homogeneous gas-phase protolytic reaction between Sn(CH3)2Cl2 and HCl producing Sn(CH3)Cl3 and CH4
functional: transition-state theory with Eckart tunneling on PBE0-D3(BJ)//ωB97X-D3(BJ)
remark: the same calculation in ωB97M-V missed its lab check on rates
common logarithm of the high-pressure limiting rate coefficient in cm³ molecule⁻¹ s⁻¹ at 100 °C: -27.6
common logarithm of the high-pressure limiting rate coefficient in cm³ molecule⁻¹ s⁻¹ at 200 °C: -24.6
common logarithm of the high-pressure limiting rate coefficient in cm³ molecule⁻¹ s⁻¹ at 300 °C: -22.6
common logarithm of the high-pressure limiting rate coefficient in cm³ molecule⁻¹ s⁻¹ at 400 °C: -21.2

the gas-phase ligand exchange VOCl3 + SiH3N(CH3)2 → VO(N(CH3)2)Cl2 + SiH3Cl
functional: transition-state theory with Eckart tunneling on ωB97M-V//ωB97X-D3(BJ)
remark: not checked against measurements
common logarithm of the high-pressure limiting rate coefficient in cm³ molecule⁻¹ s⁻¹ at 100 °C: -19.5
common logarithm of the high-pressure limiting rate coefficient in cm³ molecule⁻¹ s⁻¹ at 200 °C: -18.8
common logarithm of the high-pressure limiting rate coefficient in cm³ molecule⁻¹ s⁻¹ at 300 °C: -18.3
common logarithm of the high-pressure limiting rate coefficient in cm³ molecule⁻¹ s⁻¹ at 400 °C: -17.9

gas-phase ligand exchange Ru(CH3)Cp(CO)2 + GeH4 → RuHCp(CO)2 + GeH3CH3
functional: transition-state theory with Eckart tunneling on PBE0-D3(BJ)//ωB97X-D3(BJ)
remark: not checked against measurements; part of the path wasn't followed, so the barrier may be higher; a far lower saddle may exist
common logarithm of the high-pressure limiting rate coefficient in cm³ molecule⁻¹ s⁻¹ at 100 °C: -39.0
common logarithm of the high-pressure limiting rate coefficient in cm³ molecule⁻¹ s⁻¹ at 200 °C: -33.7
common logarithm of the high-pressure limiting rate coefficient in cm³ molecule⁻¹ s⁻¹ at 300 °C: -30.2
common logarithm of the high-pressure limiting rate coefficient in cm³ molecule⁻¹ s⁻¹ at 400 °C: -27.7

reaction of Co(tmeda)Cl2 with OH in the gas phase to form Co(CH3N(CH2)CH2CH2N(CH3)CH3)Cl2 + H2O, tmeda: tetramethylethylenediamine
functional: transition-state theory with Eckart tunneling on PBE0-D3(BJ)//ωB97X-D3(BJ)
remark: not checked against measurements; spin-contaminated; a far lower saddle may exist; overstated, as the saddle lies below the reactants
common logarithm of the high-pressure limiting rate coefficient in cm³ molecule⁻¹ s⁻¹ at 100 °C: -9.3
common logarithm of the high-pressure limiting rate coefficient in cm³ molecule⁻¹ s⁻¹ at 200 °C: -9.3
common logarithm of the high-pressure limiting rate coefficient in cm³ molecule⁻¹ s⁻¹ at 300 °C: -9.5
common logarithm of the high-pressure limiting rate coefficient in cm³ molecule⁻¹ s⁻¹ at 400 °C: -9.9

the gas-phase abstraction NiCl2 + GeH3 → NiCl + GeH3Cl
functional: transition-state theory with Eckart tunneling on PBE0-D3(BJ)//ωB97X-D3(BJ)
remark: not checked against measurements; in ωB97M-V at 300 °C it's limited by collisions, so only an upper bound; overstated, as the saddle lies below the reactants
common logarithm of the high-pressure limiting rate coefficient in cm³ molecule⁻¹ s⁻¹ at 100 °C: -9.5
common logarithm of the high-pressure limiting rate coefficient in cm³ molecule⁻¹ s⁻¹ at 200 °C: -9.4
common logarithm of the high-pressure limiting rate coefficient in cm³ molecule⁻¹ s⁻¹ at 300 °C: -9.4
common logarithm of the high-pressure limiting rate coefficient in cm³ molecule⁻¹ s⁻¹ at 400 °C: -9.4

gas-phase silylation Co(EtCp)2 + SiH4 → Co(EtCp)(SiH3) + EtCpH, EtCpH: 1-ethylcyclopentadiene
functional: transition-state theory with Eckart tunneling on PBE0-D3(BJ)//ωB97X-D3(BJ)
remark: not checked against measurements; part of the path wasn't followed, so the barrier may be higher; needs a change of spin, so may be far slower
base-10 logarithm of the bimolecular rate constant (cm³ molecule⁻¹ s⁻¹) on the doublet potential energy surface at 100 °C in the high-pressure limit: -29.7
base-10 logarithm of the bimolecular rate constant (cm³ molecule⁻¹ s⁻¹) on the doublet potential energy surface at 200 °C in the high-pressure limit: -26.3
base-10 logarithm of the bimolecular rate constant (cm³ molecule⁻¹ s⁻¹) on the doublet potential energy surface at 300 °C in the high-pressure limit: -24.0
base-10 logarithm of the bimolecular rate constant (cm³ molecule⁻¹ s⁻¹) on the doublet potential energy surface at 400 °C in the high-pressure limit: -22.4

gas-phase abstraction Ni(dmap)_2 + CH3 → Ni(CH3N(CH3)CH2CH(CH2)O)(dmap) + CH4, dmap = 1-dimethylamino-2-propoxide, dmap: 1-dimethylamino-2-propoxide
functional: transition-state theory with Eckart tunneling on ωB97M-V//ωB97X-D3(BJ)
remark: not checked against measurements
common logarithm of the high-pressure limiting rate coefficient in cm³ molecule⁻¹ s⁻¹ at 100 °C: -19.7
common logarithm of the high-pressure limiting rate coefficient in cm³ molecule⁻¹ s⁻¹ at 200 °C: -18.5
common logarithm of the high-pressure limiting rate coefficient in cm³ molecule⁻¹ s⁻¹ at 300 °C: -17.6
common logarithm of the high-pressure limiting rate coefficient in cm³ molecule⁻¹ s⁻¹ at 400 °C: -16.9

protolysis reaction ReCl5(g) + (CH3)2NNH2(g) → Re(CH3N(CH3)NH)Cl4(g) + HCl(g)
functional: transition-state theory with Eckart tunneling on PBE0-D3(BJ)//ωB97X-D3(BJ)
remark: the same calculation in ωB97M-V missed its lab check on rates; overstated, as the saddle lies below the reactants; strong spin-orbit coupling is left out
common logarithm of the high-pressure limiting rate coefficient in cm³ molecule⁻¹ s⁻¹ at 100 °C: -9.5
common logarithm of the high-pressure limiting rate coefficient in cm³ molecule⁻¹ s⁻¹ at 200 °C: -9.5
common logarithm of the high-pressure limiting rate coefficient in cm³ molecule⁻¹ s⁻¹ at 300 °C: -10.0
common logarithm of the high-pressure limiting rate coefficient in cm³ molecule⁻¹ s⁻¹ at 400 °C: -10.6